Computed values

| formula | symmetry | case | method | result |
|---|---|---|---|---|
| ordered WS₁.₅Se₀.₅ | P2₁/m | two-dimensional (2D) nanosheet, 2-layer slab | rev-vdW-DF2 | calculated band gap E_g 1.27 eV |
| Sc4Ru2GaSn | R-3m | neutral Sc vacancy (next to 1 Ga, 4 Ru, 6 Sc and 3 Sn), 32-atom cell | HSEsol | DOS near E_F (about ±0.4 eV) 0.432 states/eV per atom |